DFT results

Y4NiCd (F-43m) by PBE => formation energy -0.31 eV per atom
CsCuSnN2 (P-4m2, no. 115) by PET-OMat-S (machine-learned potential) => formation energy 0.43 eV per atom
GeSi2C2 (R3m) by rev-vdW-DF2 => formation energy 0.59 eV per atom
Janus SnSSe (P3m1) by PET-OMat-S+D3(BJ) (machine-learned potential) => formation energy -0.45 eV per atom
Sr2ScNbO6 (P4/mmm, no. 123) by PBEsol => formation energy -3.16 eV per atom
MnNi2Sb (P42/mmc, no. 131) by LDA (remark: not the ground state) => formation energy 0.14 eV per atom
MnTi2S2Se2 (C2/m, no. 12) by SevenNet-0 (machine-learned potential) => formation energy -1.10 eV per atom
TiSiO4 (Cmmm, no. 65) by LDA => formation energy -3.17 eV per atom
La2Sc2InN5 (C2/m, no. 12) by LDA => formation energy -1.45 eV per atom
In7P4As3 (Cm, no. 8) by revPBE (remark: doubtful: it includes the strain energy of another functional's geometry) => formation energy -0.25 eV per atom
AlB5N6 (Cm, no. 8) by rev-vdW-DF2 => formation energy -1.18 eV per atom
CoCu3 (Fm-3m, no. 225) by r²SCAN => formation energy 0.15 eV per atom
Sn3Si7 (I-4m2) by PBEsol => formation energy 0.12 eV per atom
ZrWGe2 (Pmmn, no. 59) by r²SCAN (remark: doubtful: it includes the strain energy of another functional's geometry) => formation energy -0.06 eV per atom
ordered PbHf0.5Ti0.5O3 (Amm2, no. 38) by PBEsol => formation energy -2.53 eV per atom
YSc2In2N5 (R3m, no. 160) by PBE (remark: doubtful: it includes the strain energy of another functional's geometry) => formation energy -0.94 eV per atom
Sr3SSe2 (P-6m2) by PBE => formation energy -2.03 eV per atom
Co4S5F3 (Imm2, no. 44) by PBEsol (remark: doubtful: it includes the strain energy of another functional's geometry) => formation energy -0.70 eV per atom
In2GeSnO7 (Cm, no. 8) by SevenNet-0 (machine-learned potential) => formation energy -1.61 eV per atom
PbCaTi2O6 (R3m, no. 160) by PBEsol => formation energy -2.80 eV per atom
PbZrS3 (R3m) by LDA => formation energy -1.21 eV per atom
CuGaF4 (Cmmm, no. 65) by PW91 (remark: doubtful: it includes the strain energy of another functional's geometry) => formation energy -2.00 eV per atom
ordered Ga0.5Al0.5As0.25Sb0.75 (R3m, no. 160) by PBEsol => formation energy -0.14 eV per atom
GaCuS2 (P3m1, no. 156) by WC => formation energy -0.51 eV per atom
Ge3C (P3m1, no. 156) by r²SCAN => formation energy 0.57 eV per atom
HfTi5N6 (P-31m, no. 162) by r2SCAN+SOC (remark: doubtful: it includes the strain energy of another functional's geometry) => formation energy -1.67 eV per atom
Bi2STe2 (R3m, no. 160) by revPBE+D3(BJ) => formation energy -0.32 eV per atom
Li2GeMoS6 (R-3) by r²SCAN => formation energy -0.55 eV per atom
HfAl2 (Fd-3m, no. 227) by PBE => formation energy -0.44 eV per atom
Ge5Si7 (Cm, no. 8) by PET-OMat-S (machine-learned potential) => formation energy 0.02 eV per atom
ScHf2TaO8 (I-4, no. 82) by SCAN (remark: doubtful: it includes the strain energy of another functional's geometry) => formation energy -3.66 eV per atom
TiNbSiGe (Pmmm, no. 47) by r2SCAN+rVV10 (remark: doubtful: it includes the strain energy of another functional's geometry) => formation energy -0.41 eV per atom